Calculated properties

When Ca₂AgGaF₈ (calcium silver gallium fluoride) (Cmmm) is calculated with DFT-r2SCAN, the effective mass of electrons is 0.62 m_e.